First-principles data

fluorinated monoclinic HfO₂(001) surface with 7.6 bridging F atoms per nm², surface Hf atom (bonded to 4 O and 2 F, and to N of the adsorbate; 0.9 Å below the adsorbate-free surface's top heavy atom) beside reacted trisilylamine (split into H6NSi2 (on Hf) and SiH3 (on O)), coverage 0.95 × 10¹⁴ cm⁻² by r²SCAN on r²SCAN+rVV10 geometries (remark: one of several forms of this termination; the surface is metastable, as it has a lower form; other products may be lower) -> net Bader charge of the hafnium atom in the ground state 2.67 e, net Bader charge of the core-ionized hafnium atom, core-hole charge included 2.79 e